At the r2SCAN+U level, the (111) face of Be1 Ca7 Mn8 O48 Te8 [P1, no. 1] (remark: may be polar) shows a surface energy of 1.05 J/m2. At the r²SCAN level, the (011) face of Cu1 N1 Zr3 [Cmcm, no. 63] shows a surface energy of 1.92 J/m2. At the r2SCAN+rVV10 level, the (100) surface of rock-salt YS [Fm-3m] shows a surface energy of 0.83 J/m2. According to r2SCAN+rVV10, the (0001) face of Bi7 K3 Na3 Te14 [R-3, no. 148] has a surface energy of 0.38 J/m2. According to r²SCAN, the (010) face of Cu1 Hg1 In1 K2 S4 [C2/c, no. 15] has a surface energy of 0.19 J/m2. According to PBEsol, the (111) face of C1 Co1 Ga2 W3 [Fd-3m, no. 227] (spin-restricted) has a surface energy of 2.28 J/m2. At the r2SCAN+U+rVV10 level, the (10-14) face of Cu1 N1 O3 [R-3c, no. 167] shows a surface energy of 0.36 J/m2. According to r²SCAN, the (131) face of Ge1 Nd1 Pb1 [Cmcm, no. 63] (remark: perhaps lowered by a distortion) has a surface energy of 0.67 J/m2. At the r²SCAN level, the (11-23) face of Cu1 Mg2 Ni3 [R-3m, no. 166] (spin-restricted) shows a surface energy of 1.70 J/m2. At the r²SCAN level, the (103) face of Ir1 Ni1 [Pnma, no. 62] shows a surface energy of 2.35 J/m2. According to r²SCAN, the (001) surface of Cu7Ag [Pmmm] has a surface energy of 1.36 J/m2. At the r²SCAN level, the (11-2) face of Mg1 O6 Sr2 Te1 [C2/m, no. 12] shows a surface energy of 1.36 J/m2. According to r²SCAN, the (0001) surface of LiAlC [P63mc] (remark: may be polar) has a surface energy of 1.46 J/m2. At the r2SCAN+rVV10 level, the (116) surface of Bi2O2Te [I4/mmm] shows a surface energy of 0.61 J/m2. At the r²SCAN level, the (001) surface of MgTiON [P4/nmm] shows a surface energy of 1.04 J/m2. According to r²SCAN, the (110) surface of VNi12CuZn2 [P4/mmm] has a surface energy of 2.30 J/m2. According to r²SCAN, the (01-11) face of Cu1 Li24 P4 Zn7 [P3m1, no. 156] has a surface energy of 0.70 J/m2. At the r2SCAN+rVV10 level, the (20-1) face of ordered Bi2Te2.5S0.5 [Cm, no. 8] shows a surface energy of 0.40 J/m2. At the r2SCAN+rVV10 level, the (20-1) face of Ba3 K1 Sb1 Te2 [Cc, no. 9] shows a surface energy of 0.55 J/m2. At the r2SCAN+rVV10 level, the (001) surface of Cd2GeTe4 [P-42m] shows a surface energy of 0.41 J/m2. According to r²SCAN, the (121) face of Bi1 La1 O3 [Pnma, no. 62] (remark: perhaps lowered by a distortion) has a surface energy of 0.36 J/m2. At the r2SCAN+rVV10 level, the (10-10) face of Bi1 Cs3 O1 [P31, no. 144] (remark: may be polar) shows a surface energy of 0.32 J/m2. At the r2SCAN+rVV10 level, the (120) face of Mg2 N4 W1 Zn1 [Pmn21, no. 31] shows a surface energy of 1.46 J/m2. According to r²SCAN, the (100) face of C4 N6 Sc5 Th2 Zr3 [Cm, no. 8] has a surface energy of 0.63 J/m2.